{"compound": "Ag2TeS", "space_group": "Cmc21", "method": "GGA-PBEsol", "remark": "without LO-TO splitting", "highest zone-center phonon [cm-1]": 268}
{"compound": "AgSnF6", "space_group": "P-1", "system": "-1.5% biaxial strain in the (001) plane", "method": "GGA-PBEsol", "remark": "without LO-TO splitting", "highest zone-center phonon [cm-1]": 581}
{"compound": "MoPd4", "space_group": "R-3m", "system": "-0.75% biaxial strain in the (0001) plane", "method": "r²SCAN", "remark": "without LO-TO splitting", "highest zone-center phonon [cm-1]": 240}
{"compound": "LaCuO3", "space_group": "Ama2", "method": "HSE06", "remark": "without LO-TO splitting", "highest zone-center phonon [cm-1]": 681}
{"compound": "LaBiO2I2", "space_group": "P4mm", "method": "HSE06+D3(BJ)", "remark": "without LO-TO splitting", "highest zone-center phonon [cm-1]": 465}
{"compound": "AlGa3P4", "space_group": "P3m1", "method": "LDA", "remark": "without LO-TO splitting", "highest zone-center phonon [cm-1]": 450}
{"compound": "Sc2InGaN4", "space_group": "Pm", "system": "on the lattice of Sc2InAlN4", "method": "SevenNet-l3i5 (machine-learned potential)", "remark": "without LO-TO splitting", "highest zone-center phonon [cm-1]": 620}
{"compound": "MnSiO3", "space_group": "R-3", "system": "+1.6% biaxial strain in the (0001) plane, other dimensions held", "method": "HISS", "remark": "without LO-TO splitting", "highest zone-center phonon [cm-1]": 809}
{"compound": "Sc2GeO5", "space_group": "Cmc21", "method": "rigid-ion Morse (force field)", "remark": "without LO-TO splitting", "highest zone-center phonon [cm-1]": 1002}
{"compound": "Ra2ZnSeO6", "space_group": "Fm-3m", "method": "GGA-PBEsol", "remark": "without LO-TO splitting", "highest zone-center phonon [cm-1]": 564}
{"compound": "HfIrCu", "space_group": "Cmcm", "method": "PET-OMat-S (machine-learned potential)", "remark": "without LO-TO splitting", "highest zone-center phonon [cm-1]": 240}
{"compound": "Ta4Se3S5", "space_group": "P3m1", "system": "on the lattice of Pd4Se3S5", "method": "r2SCAN+D3(BJ)", "remark": "doubtful: a control may not isolate what it is meant to, or may not be quite as described; without LO-TO splitting", "highest zone-center phonon [cm-1]": 431}
{"compound": "Zn6S3Se2Te", "space_group": "P31m", "method": "GGA-PBEsol", "remark": "without LO-TO splitting", "highest zone-center phonon [cm-1]": 303}
{"compound": "Sn3C3Si2", "space_group": "P3m1", "method": "MACE-MPA-0 (machine-learned potential)", "remark": "without LO-TO splitting", "highest zone-center phonon [cm-1]": 536}
{"compound": "Sr2SiGeO6", "space_group": "P21", "method": "rigid-ion Morse (force field)", "remark": "without LO-TO splitting", "highest zone-center phonon [cm-1]": 959}
{"compound": "CsCdTlCl6", "space_group": "P312", "system": "-0.75% biaxial strain in the (0001) plane", "method": "GGA-PBEsol", "remark": "without LO-TO splitting", "highest zone-center phonon [cm-1]": 243}
{"compound": "Nb3W2Mo", "space_group": "P2/m", "method": "GGA-PBEsol", "remark": "without LO-TO splitting", "highest zone-center phonon [cm-1]": 249}
{"compound": "Nb4PdAg", "space_group": "Cmmm", "method": "r²SCAN", "remark": "without LO-TO splitting", "highest zone-center phonon [cm-1]": 249}
{"compound": "Sc2AsPSe8", "space_group": "C2", "method": "rVV10", "remark": "without LO-TO splitting", "highest zone-center phonon [cm-1]": 374}
{"compound": "TaW5", "space_group": "Cmmm", "method": "EAM (force field)", "remark": "without LO-TO splitting", "highest zone-center phonon [cm-1]": 226}
{"compound": "K2InI5", "space_group": "C2", "method": "GGA-PBEsol", "remark": "without LO-TO splitting", "highest zone-center phonon [cm-1]": 174}
{"compound": "CdPbSTe", "space_group": "Pmm2", "method": "PET-OMAD-S (machine-learned potential)", "remark": "without LO-TO splitting", "highest zone-center phonon [cm-1]": 250}
{"compound": "TiVMo2N2", "space_group": "Imm2", "method": "PET-OMAD-S (machine-learned potential)", "remark": "without LO-TO splitting", "highest zone-center phonon [cm-1]": 667}
{"compound": "Pb4HgSTe4", "space_group": "R-3m", "method": "PET-OMat-S (machine-learned potential)", "remark": "without LO-TO splitting", "highest zone-center phonon [cm-1]": 170}